Computed values

WSeTe (Pmmn), bismuth replacing selenium (Bi_Se), substitution level 1/8
functional: SevenNet-0 (machine-learned potential)
remark: doubtful: it includes the strain energy of another functional's geometry
substitution energy: 1.35 eV

K2Na2SSe (P4mm), arsenic replacing sulfur (As_S), substitution level 1/4
functional: DFT (LDA)
remark: doubtful: it includes the strain energy of another functional's geometry
substitution energy: 3.45 eV

MoAl5 (C2/c), yttrium replacing molybdenum (Y_Mo), substitution level 1/6
functional: r2SCAN+D3(BJ)
substitution energy: 1.71 eV

KLi2LuSb2 (P-3m1), sodium replacing lithium (Na_Li), substitution level 1/18
functional: PET-OMAD-S (machine-learned potential)
substitution energy: 0.46 eV

CuAl7 (Cm), indium replacing aluminum (In_Al) (next to 8 Al and 4 Cu), substitution level 1/42
functional: r2SCAN+SOC
remark: doubtful: it includes the strain energy of another functional's geometry
substitution energy: 0.70 eV

Ba2Mg3Si4 (P-1), zirconium replacing barium (Zr_Ba) (14-fold site), substitution level 1/8
functional: DFT-r2SCAN
substitution energy: 2.37 eV

Ta2Si (I4/mcm), cadmium replacing silicon (Cd_Si), substitution level 1/8
functional: BLYP
remark: doubtful: it includes the strain energy of another functional's geometry
substitution energy: 3.16 eV

A15 Nb3Ir, tantalum replacing niobium (Ta_Nb), substitution level 1/24
functional: PET-OMat-S (machine-learned potential)
substitution energy: -0.07 eV

spinel Ni2GeO4, bromine replacing oxygen (Br_O), substitution level 1/16
functional: WC
remark: doubtful: it includes the strain energy of another functional's geometry
substitution energy: 3.85 eV

Pt7NiSi8 (Pm), gold replacing platinum (Au_Pt) (site 7 of 7), substitution level 1/14
functional: DFT-PBEsol
substitution energy: 1.81 eV

Ba2LaRuO6 (R-3), lead replacing ruthenium (Pb_Ru), substitution level 1/4
functional: MACE-MPA-0 (machine-learned potential)
remark: not the ground state
substitution energy: 0.84 eV

CrGaAl2 (I4/mmm), tungsten replacing chromium (W_Cr), substitution level 1/8
functional: r2SCAN+rVV10
remark: doubtful: it includes the strain energy of another functional's geometry
substitution energy: 0.38 eV

Ba3Ga2Ge2 (Immm), tin replacing gallium (Sn_Ga), substitution level 1/10
functional: DFT-HSE06
remark: doubtful: it includes the strain energy of another functional's geometry
substitution energy: -0.04 eV

CaRuBi2O8 (P2/m), nitrogen replacing oxygen (N_O) (site 1 of 3), substitution level 1/16
functional: r2SCAN+rVV10
substitution energy: 4.38 eV

MgMn2O8, rhenium replacing manganese (Re_Mn) in a sheet, substitution level 1/6
functional: r2SCAN+rVV10
remark: doubtful: it includes the strain energy of another functional's geometry
substitution energy: -2.86 eV

Hf3Se (Cmcm), Sn substituting for Hf (15-fold site), 1 in 18
functional: DFT-r2SCAN
remark: doubtful
substitution energy: 0.97 eV